Simulation summary

[HSE06] RaPtBr5Cl (Cm, #8): E_f = -1.19 eV/atom
[PBEsol] K2CdPbO4 (P2/m): E_f = -1.28 eV/atom
[vdW-DF2] Ti2TaRu6Al3 (P-3m1, #164) (remark: doubtful: it includes the strain energy of another functional's geometry): E_f = -0.70 eV/atom
[PBEsol] Cd3HgSe3S (Amm2, #38): E_f = -0.47 eV/atom
[HSE06] SrMgC4 (C2/m, #12): E_f = 0.18 eV/atom
[vdW-DF] Ta3VO10 (P1, #1) (remark: doubtful: it includes the strain energy of another functional's geometry): E_f = -2.99 eV/atom
[r2SCAN+rVV10] Ca2Sc3InO8 (Cm, #8) (remark: doubtful: it includes the strain energy of another functional's geometry): E_f = -3.38 eV/atom
[r2SCAN+rVV10] BiSbSSeTe (C2/m, #12) (remark: doubtful: it includes the strain energy of another functional's geometry): E_f = -0.34 eV/atom
[r2SCAN] CaBiSbO6 (P312, #149): E_f = -1.82 eV/atom
[r2SCAN] TiRh2 (Cmmm, #65): E_f = -0.76 eV/atom
[r2SCAN] Sr2CaPbS4 (P2/m, #10): E_f = -2.02 eV/atom
[PET-OMat-S (machine-learned potential)] Ag4Ga4TeSSe6 (P1, #1): E_f = -0.34 eV/atom
[r2SCAN] In2ZnN (Cmcm, #63): E_f = 0.23 eV/atom
[r2SCAN] In2GeTe6 (C2/c, #15): E_f = -0.19 eV/atom
[r2SCAN+rVV10] Ge2CSn3Si2 (Cm, #8) (remark: doubtful: it includes the strain energy of another functional's geometry): E_f = 0.28 eV/atom
[PBEsol] SrAl4O7 (C2/c, #15): E_f = -3.08 eV/atom